(110)-oriented silicon with hydrogen surface termination outside the reaction site, gain peak (mostly the Si-H stretch of SiH2 bonded to C and Ge) in the infrared difference spectrum (after less before, reacting groups only, field normal to the surface, 20 cm-1 line width) of the step SiH3CH3(g) → SiH2CH3* + H* (at two bonded surface atoms (bare Ge and bare Ge)), computational cell 1.3 nm² in area by r2SCAN+rVV10 (remark: the product may have lower forms) => harmonic wavenumber 2191 cm^-1
amorphous In-Zn-O with In:Zn = 1:5, Zn atom (bonded to 4 O; 2.82 Å from the defect) at interstitial H (charge +1; as a hydroxyl; nearest metals Zn at 2.4 Å, Zn at 2.4 Å, Zn at 2.5 Å, Zn at 2.8 Å and Zn at 2.8 Å) by DFT-r2SCAN (remark: not checked against measurements; a learned potential made the glass; without the cell's charged background, about 0.2 eV higher per unit of positive charge; with the core hole its sign may differ) => initial-state Zn 1s core-level binding energy shift relative to the Zn average in the defect-free film -0.20 eV, initial-state zinc 1s core-electron binding energy minus that of the same atom without the defect -0.13 eV
hydroxylated α-cristobalite SiO$_2$(101) (single silanols, 4.9 OH/nm²), C atom (in C4H12NO3Si; bonded to 3 H and C; C-C 1.51 Å) of the adsorbed product of the step O-SiH2(NEt2)* + O3 → O-SiH2(NEtCHMe-OOOH)* (earlier: SiH2(NEt2)2 binds at O-H and loses NEt2 as HNEt2), at a coverage of 0.61/nm² by HSE06 ΔSCF on r2SCAN+rVV10 geometries (remark: not checked against measurements; the product may have lower forms) => carbon 1s binding-energy shift relative to gas-phase SiH2[N(C2H5)2]2 C bonded to 3 H and C 0.65 eV
chlorinated m-HfO$_2$(-111) with 9.2 Cl/nm², reaction Hf(CF3COO)2* + 2 Cl* → Hf vacancy + HfCl2(CF3COO)2(g) at a top Hf atom (originally bonded to 4 O and 3 Cl), periodic surface cell, 1.31 nm² in area by r2SCAN+rVV10 (remark: not checked against measurements; includes the strain of a crowded layer; may include a rearrangement of the surface) => ΔE$_{des}$ of the etch product 2.92 eV
the reaction Si3H8* + Br* → SiH3SiH2SiH2* + HBr* on Si/Ti-terminated C54-TiSi2(131) (axes a < b < c) by RPBE//rev-vdW-DF2 (remark: not checked against measurements; a bond is so stretched that an adsorbate may be little more than its pieces) => reaction energy at infinite separation of the adsorbed species 0.91 eV
substitutional Pd at a site 1.2 Å below the Rh(110) surface by r2SCAN+rVV10 on rescaled rev-vdW-DF2 geometries (remark: the same calculation in rev-vdW-DF2 missed its lab check on pure metals) => Pd_Rh defect formation energy with chemical potentials from solid Pd and solid Rh 0.21 eV, energy change on moving the impurity to this site from an equivalent site 5.2 Å below the surface -0.09 eV
gas-phase abstraction Rh(MeCp)(chd) + NH2 → Rh(cyclo[C(CH2)CHCHCHCH])(chd) + NH3, chd: 1,3-cyclohexadiene by transition-state theory with Eckart tunneling on PW6B95-D3(BJ)//ωB97X-D3(BJ) (remark: not checked against measurements) => log10 k$_{HPL}$ at 100 °C (k in cm³/molecule/s) -15.2, log10 k$_{HPL}$ at 200 °C (k in cm³/molecule/s) -15.0, log10 k$_{HPL}$ at 300 °C (k in cm³/molecule/s) -14.7, log10 k$_{HPL}$ at 400 °C (k in cm³/molecule/s) -14.6
N,H-codoped polar orthorhombic ZrO$_2$ (Pca2_1) with N on 3.12% and H on 3.12% of the anion sites, zero stress, Zr$_{32}$O$_{60}$N$_2$H$_2$ supercell, homogeneous switching via Pbcm with O atoms crossing the cation planes by DFT-PBEsol (remark: not checked against measurements) => polarization reversal barrier 138.1 meV per formula unit, end-point energy difference of the switching path (final minus initial) at fixed dopant arrangement 12.2 meV per formula unit, switched charge density along c divided by two (P$_s$) 65.6 μC/cm2
the reaction SiCl3F* → SiCl3* + F* on Si-terminated ZrSi2(021) (axes c < a < b) by r2SCAN+rVV10//rev-vdW-DF2 (remark: not checked against measurements) => reaction energy at infinite separation of the adsorbed species -1.09 eV
interstitial Cl in amorphous In-Ga-Zn oxide (In:Ga:Zn = 1:1:2), Fermi level at the conduction band minimum, against ½Cl2 by DFT-r2SCAN (remark: a learned potential made the glass; not checked against measurements) => SD of E$_{form}$ over sites (charge state -1) 0.41 eV
cubic Ni$_3$Si (Pm-3m), vacancy-mediated migration of manganese, on the Ni sublattice, in a pair with one Ni vacancy by PBEsol on r2SCAN geometries (remark: the same calculation in r2SCAN missed its lab check; an upper bound) => diffusion activation energy at constant vacancy concentration 1.09 eV
initially clean Au(100) after adsorption of 3.0 I atoms per nm², removal of one surface atom as AuI(g), periodic surface cell, 1.34 nm² in area by RPBE//r2SCAN+rVV10 (remark: not checked against measurements; an upper bound) => lowest removal energy found among the sites, with any ligands supplied by the surface 1.79 eV
the product complex of the gas-phase protolysis Ir(MeCp)(cod) + N2H4 → Ir(NH2NH)(cod) + MeCpH, singlet; MeCpH: 1-methylcyclopentadiene, cod: 1,5-cyclooctadiene by PBE0-D3(BJ)//ωB97X-D3(BJ) (remark: not checked against measurements) => ΔH(298 K) relative to separated reactants 67.8 kJ/mol
Hf(CpH)Cp adsorbed on Hf/N-terminated HfN(100) by r2SCAN+rVV10//rev-vdW-DF2 (remark: the same calculation in rev-vdW-DF2 missed its lab check) => formation energy, ΔE$_{form}$, using solid Hf, CH$_4$ gas and H$_2$ gas as references 10.10 eV
α-Al$_2$O$_3$, substitutional calcium impurity at the aluminum site next to a substitutional hafnium impurity at the aluminum site, charge +1, spin 1/2, about C1 symmetry, nucleus: Ca with 6 O at 2.06 to 2.41 Å, part of the defect, 4.07 Å from the atom with the most spin by DFT-HSE06 (remark: the isotropic part lacks core polarization) => a$_{iso}$ for calcium-43 -12.5 MHz, anisotropic ⁴³Ca hyperfine constant b (A∥ = a + 2b) -3.63 MHz
amorphous Ga-Zn-O with Ga:Zn = 2:1, Ga atom (bonded to 4 O; 3.23 Å from the defect) at interstitial H (charge +1; as a hydroxyl; nearest metals Ga at 2.5 Å, Zn at 2.6 Å, Ga at 3.2 Å, Zn at 3.3 Å and Ga at 3.3 Å) by DFT-r2SCAN (remark: such values missed their lab check; a learned potential made the glass; includes a lasting rearrangement of the glass) => ⁷¹Ga quadrupole coupling constant (C_Q) 16.5 MHz, electric-field-gradient (EFG) asymmetry η 0.34